Computed values

Q: What does r²SCAN+rVV10 give for the (11-1) surface of C14H26Cu2N4O10 [P-1] (ending in H (out of HO) over O (out of HO) and H2O)?
A: The moment within spheres of topmost atoms (Cu) is 0.66 μB.

Q: What does r²SCAN with HSE06 band edges give for O vacancy in Y6SeO12 [R-3] (site 18f at 0.04 0.18 0.89, in equilibrium with the phases into which the crystal would decompose) (remark: further charges may be stable)?
A: The formation energy with Fermi level at valence band top (charge +2) is -1.63 eV, the formation energy with Fermi level at valence band top (charge +1) is 0.15 eV and the formation energy with Fermi level at valence band top (charge 0) is 1.93 eV.

Task: estimate the r²SCAN+rVV10 with HSE06 band edges result for the point defect O_{I} in Rb3Tl2I5 [C2/m, monoclinic] (on the 2c site with fractional coordinates (0, 0, 0.5)).
Answer: unpaired electrons (charge +1) 0.00, unpaired electrons (charge 0) 1 and unpaired electrons (charge -1) 0.00

Task: estimate the HSE06 result for N on O's site in Ba2GaNbO6 [Fm-3m].
Answer: transition level above valence band (+1/0) 1.41 eV, transition level below conduction band (+1/0) 3.40 eV, transition level above valence band (0/-1) 1.60 eV and transition level below conduction band (0/-1) 3.21 eV

Q: What does r2SCAN give for the (100) RhSn surface [P213, cubic] (top layer RhSn, then Sn)?
A: The work function is 4.44 eV.

Task: estimate the HSE06 result for the point defect Sr_{Bi} in Sr2Bi2O2Se3 [C2/m, monoclinic].
Answer: transition level above valence band (0/-1) 0.00 eV and transition level below conduction band (0/-1) 1.69 eV

Q: What does r²SCAN+rVV10 give for the (100) surface of Mg3HgSe4 [P-43m] (ending in Hg (out of MgHg) over 2 Se, from the bulk band edges)?
A: The electron affinity is 4.43 eV.

Task: estimate the r²SCAN+rVV10 with HSE06 band edges result for the point defect Mg_{Cu} in Cu2CdGeTeSe3 [Cm, monoclinic] (remark: further charges may be stable).
Answer: transition level above valence band (+1/0) 0.79 eV and transition level below conduction band (+1/0) 0.01 eV

Task: estimate the r²SCAN with HSE06 band edges result for the point defect H_{i} in B4C [Cm, monoclinic] (in the growth limit that most favours this defect).
Answer: formation energy with Fermi level in mid gap 2.42 eV

Task: estimate the r²SCAN with HSE06 band edges result for the point defect V_{O} in Pb5ZrTi4O15 [Cmm2, orthorhombic] (Wyckoff site 2b, x = 0, y = 0.5, z = 0.89, growth conditions minimizing the defect formation energy) (remark: further charges may be stable).
Answer: formation energy with Fermi level at valence band top (charge +2) -1.79 eV and formation energy with Fermi level at valence band top (charge +1) 0.73 eV

Task: estimate the r2SCAN result for the (001) MgAgAu4 surface [C2/m, monoclinic] (top layer MgAu2, then AgAu2).
Answer: work function 4.53 eV

Q: What does r²SCAN+rVV10 with HSE06 band edges give for the point defect Sr_{Ag} in AgGaSiSe4 [I-4, tetragonal]?
A: The transition level above valence band (+1/-1) is 2.02 eV and the transition level below conduction band (+1/-1) is 0.62 eV.

Q: What does HSE06 give for the point defect B_{Y} in C-type Y2O3 (Wyckoff position 8a (0, 0, 0))?
A: The transition level above valence band (+4/+3) is 0.75 eV, the transition level below conduction band (+4/+3) is 4.91 eV, the transition level above valence band (+1/0) is 1.01 eV and the transition level below conduction band (+1/0) is 4.65 eV.

Q: What does HSE06 give for the (001) BiInTe surface [Pnma, orthorhombic] (top layer Te, then Bi, In and Te, from the bulk band edges)?
A: The ionization energy is 5.13 eV.

Q: What does HSE06 give for the (11-20) Nd3CuSnS7 surface [P63, hexagonal] (top layer Nd, then half a layer of Nd and 2 S, from the bulk band edges) (remark: 4f levels left out)?
A: The ionization energy is 4.54 eV.

Q: What does r²SCAN with HSE06 band edges give for Se on As's site in Ga2Al2As2O9 [Pbam] (in the growth that favours it most)?
A: The formation energy with Fermi level at valence band top (charge +1) is -0.65 eV, the formation energy with Fermi level at valence band top (charge 0) is 2.45 eV, the formation energy with Fermi level at valence band top (charge -1) is 5.32 eV, the formation energy with Fermi level at valence band top (charge -2) is 9.34 eV and the formation energy with Fermi level at valence band top (charge -3) is 12.55 eV.